First-principles data

Calculations on the recoil ejection of H2O from the surface of hydroxylated monoclinic ZrO2(-111), with 2.3 terminal OH, 2.3 bridging OH and 2.3 H2O per nm² (kick along the outward normal to the group H2O as a whole, which has 1 O-Zr bond to the surface and whose O lies 0.23 Å below the highest atom, 1.33 nm² cell at 0 K, one trajectory after a recoil of 1.494 eV) with r²SCAN molecular dynamics (remark: may be off, as the trajectory didn't conserve energy well) yield an out-of-plane translational kinetic energy of the H2O group at time 13.3 fs of 1.13 eV, an out-of-plane translational kinetic energy of the H2O group at time 29.8 fs of 0.74 eV, an out-of-plane translational kinetic energy of the H2O group at time 49.3 fs of 0.51 eV, an out-of-plane translational kinetic energy of the H2O group at time 71.8 fs of 0.37 eV and an out-of-plane translational kinetic energy of the H2O group at time 98.8 fs of 0.30 eV.